Simulation summary

SiBCN glass (H atomic fraction 8%, model stoichiometry Si₂₈B₂₄N₅₄C₈H₁₀), reaction B-N + HBr → B-Br + H-N of one molecule with one B-N bond, at one 1.43 Å bond picked as typical, with the attacked B bonded to 2 N and 1 C, and the leaving N to 2 B and 1 Si at angles of 107° and 120° to the bond, in the product
functional: r2SCAN+rVV10
remark: the glass is a bond-switching model; other bonds change too; the attacked bond doesn't fully break
Bader charge of the attacked B: 2.02 e
Bader charge of the leaving N: -1.98 e
Bader charge of the molecule's Br: -0.52 e
Bader charge of the transferred H: 0.44 e

the gas-phase dissociation PtHMe(cod) → PtHMe + cod, cod: 1,5-cyclooctadiene
functional: r2SCAN-D4//ωB97X-D3(BJ)
remark: not checked against measurements
bond dissociation energy at 0 K: 2.75 eV